{"formula": "CC(O)O adsorbed on Pt(111)", "xc": "rev-vdW-DF2", "shortest bond from adsorbate C to surface Pt [Å]": 1.96, "shortest bond from adsorbate O to surface Pt [Å]": 2.12, "C-C bond length within the adsorbate [Å]": 1.52, "longest C-O bond length within the adsorbate [Å]": 1.33}